- TiReSi in P31m, Ag substituting for Re, 1 in 9: DFT-r2SCAN substitution energy 2.15 eV
- trigonal MgSiN2 in No. 156: DFT-PBEsol a-axis length 3.086 Å, lattice parameter c 5.272 Å
- β-MgCl2 in P-3m1, sheet, 2 layers: HSE06@PBE IP 9.17 eV
- nantokite (CuCl), S substitutional on Cl (SCl), 1 out of 16: DFT-PBEsol substitution energy 0.16 eV